DFT results

| Compound | Symmetry | Case | Theory | Remark | ΔE_sub [eV] |
|---|---|---|---|---|---|
| cubic Sc2O3 | Ia-3 | H substituting for O, 1 in 24 | MACE-MPA-0 (machine-learned potential) | - | 4.9 |
| enargite-type Cu₃SbS₄ | - | Sc_Cu defect (site 2 of 2), 1-in-12 replacement | PET-OMat-S (machine-learned potential) | - | -2.9 |
| CaPdIn5 | P4/mmm | Sn substituting for In (11-fold site), 1 in 20 | DFT (r2SCAN) | - | 0.3 |
| D022 Al₃Ta | - | Pb_Ta defect, 1-in-9 replacement | DFT-LDA | doubtful: it includes the strain energy of another functional's geometry | 4.4 |
| cubic MgO₂ | #205 | Se_O defect, 1-in-32 replacement | rSCAN | doubtful: it includes the strain energy of another functional's geometry | 3.5 |
| Hf2ZrIr9 | P4/mmm | Na substituting for Hf, 1 in 4 | DFT (r2SCAN) | - | 5.5 |
| tetragonal AuCaBa₂ | #123 | Zn_Au defect, 1-in-8 replacement | DFT (r2SCAN) | - | 1.2 |
| orthorhombic Cd₃MgTe₄ | #25 | Mn_Cd defect (site 1 of 2), 1-in-12 replacement | DFT-LDA | doubtful: it includes the strain energy of another functional's geometry | 1.4 |
| tetragonal In₃AgP₂Te₂ | #115 | Ge_P defect, 1-in-8 replacement | DFT (r2SCAN) | - | 1.0 |
| rhombohedral Cd₂BaLi₂Ge₂ | #166 | Ga_Ge defect, 1-in-8 replacement | DFT-LDA | doubtful: it includes the strain energy of another functional's geometry | 0.5 |
| D022 InPd₃ | - | Ti_In defect, 1-in-8 replacement | hybrid DFT (HSE06) | - | -0.2 |
| cubic PtPS | #198 | Br_S defect, 1-in-16 replacement | r2SCAN+SOC | doubtful: it includes the strain energy of another functional's geometry | 1.6 |
| trigonal Nb₃TaHf₂N₆ | #156 | Pb_Hf defect (site 1 of 2), 1-in-8 replacement | PET-OMat-S (machine-learned potential) | - | 6.7 |
| SnSi6C4Ge3 | P1 | In substituting for Si (site 1 of 6), 1 in 18 | r2SCAN+SOC | doubtful: it includes the strain energy of another functional's geometry | -1.3 |
| Ca4GeP | P4/mmm | Sc substituting for Ca, 1 in 16 | DFT (PBEsol) | - | 0.5 |
| 9R-RuBaO₃ | - | N_O defect (site 1 of 2), 1-in-18 replacement | MACE-MPA-0 (machine-learned potential) | - | 2.5 |
| trigonal Ti₂NbSi₂C₅ | #156 | Sb_Si defect (site 1 of 2), 1-in-8 replacement | WC | doubtful: it includes the strain energy of another functional's geometry | 2.9 |
| tetragonal Zn₄Mg₄Ba₃ | #121 | La_Ba defect, 1-in-9 replacement | r2SCAN+SOC | doubtful: it includes the strain energy of another functional's geometry | -0.1 |
| hexagonal Al₅W | #182 | Re_Al defect (site 3 of 3), 1-in-30 replacement | hybrid DFT (HSE06) | doubtful: it includes the strain energy of another functional's geometry | 0.6 |
| chalcopyrite MgSiP₂ | #122 | Hf_Mg defect, 1-in-10 replacement | DFT (PBEsol) | - | 1.7 |
| Ta5CN4 | P-6m2 | P substituting for N (site 2 of 2), 1 in 16 | DFT (r2SCAN) | - | 3.0 |
| rock salt SnSe | - | Si_Se defect, 1-in-16 replacement | WC | doubtful | 2.2 |
| orthorhombic Ga₂GeO₅ | #58 | C_Ga defect (5-fold site), 1-in-8 replacement | DFT (r2SCAN) | - | 6.3 |
| tetragonal Ga₂Se₂Te | #109 | Al_Ga defect, 1-in-12 replacement | DFT (PBEsol) | - | -0.5 |